[DFT (r2SCAN)] TaMnGe (10-10) (P-62m), 11.1 Å thin film: magnetic moment = 0.94 μB per atom
[rVV10] 2H-vanadium(IV) selenide, atomically thin sheet, 1L nanosheet: magnetic moment = 0.33 μB per atom
[DFT (LDA)] TiRuFeAl (F-43m): magnetic moment = 0.17 μB per atom
[DFT (LDA)] CrRh2Te4 (C2/m), (001) surface, 17.8 Å film: magnetic moment = 0.36 μB per atom
[DFT (r2SCAN)] RuInO4, (001)-oriented film, thickness: approx. 8 Å, indexing: ordered cell, substitution: S for outermost O: magnetic moment = 0.04 μB per atom
[DFT (r2SCAN)] BaCo2F6 (11-20) (P-31m), 10.6 Å thin film: magnetic moment = 0.67 μB per atom
[DFT (PBEsol)] Cr2FeAl (F-43m), (110) surface, 6.0 Å film (remark: doubtful): magnetic moment = 0.49 μB per atom
[r²SCAN+rVV10] Ru2Co (11-20) (P-6m2), 7.9 Å thin film: magnetic moment = 0.97 μB per atom